DFT results

Calculations on Pm-3m ScPt3(100) on Fm-3m Cu(111), fit 2 with r²SCAN+rVV10 yield an interfacial work of separation of 3.61 J/m2, a shortest nearest-neighbour distance across the interface of 2.42 angstrom and a contact potential difference (CPD) of 0.360 eV.
Calculations on the Ca2Ge(011)/Ta3N5(001) interface with r²SCAN+rVV10 with HSE06 band edges yield a valence-band offset (Ca2Ge minus Ta3N5) of 2.35 eV and a conduction-band offset (Ca2Ge minus Ta3N5) of 0.805 eV.
Calculations on the Ba3MgNb2O9(11-20)/InP(110) interface with r²SCAN+rVV10 with HSE06 band edges yield a valence-band offset (Ba3MgNb2O9 minus InP) of -2.74 eV and a conduction-band offset (Ba3MgNb2O9 minus InP) of 0.133 eV.
With HSE06 with spin–orbit coupling, we obtain for the ZnO/Mg0.125Cd0.0625Zn0.8125O interface grown on ZnO(0001) a conduction-band offset (Mg0.125Cd0.0625Zn0.8125O minus ZnO) of -0.000371 eV, a calculated Eg(ZnO) of 2.47 eV and a calculated Eg(Mg0.125Cd0.0625Zn0.8125O) of 2.53 eV.
With r²SCAN+rVV10 with HSE06 band edges, we obtain for the InN(10-10)/Ta3N5(110) interface a valence-band offset (InN minus Ta3N5) of -0.0683 eV and a conduction-band offset (InN minus Ta3N5) of -1.62 eV.
With r²SCAN+rVV10, we obtain for BaMoO4(001) covered by Ni3S2(10-11) (remark: this method failed a lab check: work of separation) an interfacial work of separation of 0.816 J/m2.
With r²SCAN+rVV10, we obtain for P4/mbm Hf3Si2(100) on P42/mnm TaO2(110) an interfacial work of separation of 3.30 J/m2, a shortest nearest-neighbour distance across the interface of 2.09 angstrom and a contact potential difference (CPD) of -0.286 eV.
Calculations on LiBr(100) covered by Cr(100) with r²SCAN+rVV10 yield a shortest nearest-neighbour distance across the interface of 2.71 angstrom and an interface dipole potential of 0.982 eV.
Calculations on YCuO2(11-22) covered by TiN(100) with r²SCAN+rVV10 (remark: this method failed a lab check: work of separation) yield an interfacial work of separation of 1.37 J/m2.
With r²SCAN+rVV10, we obtain for Im-3m Nb(110) on R-3m Sb(01-15), fit 4 an interfacial work of separation of 2.53 J/m2, a shortest nearest-neighbour distance across the interface of 2.73 angstrom and a contact potential difference (CPD) of 0.546 eV.
With r²SCAN+rVV10, we obtain for cubic ZnS(110) covered by BaO(100), coincidence cell 2 an interfacial work of separation of 0.579 J/m2, a shortest nearest-neighbour distance across the interface of 1.91 angstrom and an interface dipole potential of -1.99 eV.
With r²SCAN+rVV10, we obtain for MoSi2(001) covered by Nb3Sn(100) an interfacial work of separation of 4.00 J/m2, a shortest nearest-neighbour distance across the interface of 2.41 angstrom and a contact potential difference (CPD) of -1.04 eV.
Calculations on BaS(100) covered by Re(0001), coincidence cell 2 with r²SCAN+rVV10 (remark: this method failed a lab check: work of separation) yield an interfacial work of separation of 1.23 J/m2.
With r²SCAN+rVV10, we obtain for a film of Cu(001) on ZnF2(110) (remark: this method failed a lab check: a work of adhesion's change between two substrates) an interfacial work of separation of 0.780 J/m2, a work of adhesion (capped at twice the metal surface energy) of 0.780 J/m2 and a Young's contact angle of 128 °.
Calculations on Im-3m Na(100) on Pnma Cr3C2(101) with r²SCAN+rVV10 yield an interfacial work of separation of 1.16 J/m2, a shortest nearest-neighbour distance across the interface of 2.47 angstrom and a contact potential difference (CPD) of -1.82 eV.
With r²SCAN+rVV10 with HSE06 band edges, we obtain for the BaGeF6(11-20)/RuAl2(001) interface a valence-band offset (BaGeF6 minus RuAl2) of -6.84 eV and a conduction-band offset (BaGeF6 minus RuAl2) of 1.12 eV.
Calculations on the PrAlO3(11-20)/InP(110) interface with r²SCAN+rVV10 with HSE06 band edges (remark: 4f levels left out) yield a valence-band offset (PrAlO3 minus InP) of -2.89 eV and a conduction-band offset (PrAlO3 minus InP) of 1.18 eV.
Calculations on Bi2OS2(001) covered by hexagonal ZnS(10-10) [4H polytype] with r²SCAN+rVV10 yield an interfacial work of separation of 0.563 J/m2, a shortest nearest-neighbour distance across the interface of 2.36 angstrom and an interface dipole potential of 0.418 eV.
With r²SCAN+rVV10 with HSE06 band edges, we obtain for the KNO3(11-20)/PbTe(100) interface a valence-band offset (KNO3 minus PbTe) of -3.25 eV and a conduction-band offset (KNO3 minus PbTe) of 1.42 eV.
Calculations on SiO2(101) (P4_12_12) covered by ZrSiO4(110) with r²SCAN+rVV10 yield a shortest nearest-neighbour distance across the interface of 1.64 angstrom and an interface dipole potential of -1.97 eV.
Calculations on the GeS(100)/TiO2(101) (P4_2/mnm) interface with r²SCAN+rVV10 with HSE06 band edges yield a valence-band offset (GeS minus TiO2) of 2.42 eV and a conduction-band offset (GeS minus TiO2) of 0.736 eV.
Calculations on an Ag(100)/SrS2(112) Schottky contact with r²SCAN+rVV10 with HSE06 band edges (remark: this method failed a lab check: a barrier's change between two metals on one substrate) yield an n-type barrier height of 1.27 eV and a p-type barrier height of 1.10 eV.
With r²SCAN+rVV10, we obtain for La2SiO5(010) covered by LaS(100) a shortest nearest-neighbour distance across the interface of 2.35 angstrom and an interface dipole potential of 0.0356 eV.
Calculations on an Os/BAs(001) stack with r²SCAN with HSE06 band edges (remark: this method failed a lab check: a barrier's change between two contacts on one III–V crystal; this method failed a lab check: a barrier's change between two nitrides or other such compounds on Si or Ge) yield an n-type barrier height of 1.18 eV and a p-type barrier height of 0.578 eV.
Calculations on the LaSc0.75Y0.25O3/LaScO3 interface grown on BaSnO3(001) with a dielectric-dependent hybrid with spin–orbit coupling (remark: this method failed a lab check: barrier for electrons) yield a conduction-band offset (LaScO3 minus LaSc0.75Y0.25O3) of -0.127 eV.
Calculations on Nb2O5(100) covered by BaBr2(001), coincidence cell 2 with r²SCAN+rVV10 yield an interfacial work of separation of 0.560 J/m2, a shortest nearest-neighbour distance across the interface of 2.77 angstrom and an interface dipole potential of -0.370 eV.
With r²SCAN+rVV10 with HSE06 band edges, we obtain for the 4H SiC(10-10)/AlGaN2(010) [wurtzite (10-10)] interface a valence-band offset (SiC minus AlGaN2) of 1.03 eV and a conduction-band offset (SiC minus AlGaN2) of -0.220 eV.
With r2SCAN, we obtain for Sc6SiS4 (space group Cmcm) a cell volume per atom of 18.6 Å3/atom.
Calculations on Be2Sn2SbP3 (space group C2) with HSE06 yield a minimum direct CB1–CB2 splitting near the CBM (HSE06, up to 5 eV) of 0.12 eV.
With r²SCAN+rVV10, we obtain for Cu2CdGeS4(010) covered by NdGa2(10-11) a shortest nearest-neighbour distance across the interface of 2.35 angstrom and an interface dipole potential of -0.832 eV.
Calculations on I4/mcm Mo5Si3(110) on I-42d CuInSe2(110) with r²SCAN+rVV10 with HSE06 band edges (remark: this method failed a lab check: a barrier's change between two metals on one substrate) yield an n-type barrier height of -0.301 eV and a p-type barrier height of 1.04 eV.
Calculations on a Cu(111)/Rb2O(111) Schottky contact with r²SCAN+rVV10 with HSE06 band edges (remark: this method failed a lab check: a barrier's change between two metals on one substrate) yield an n-type barrier height of 2.03 eV and a p-type barrier height of 0.721 eV.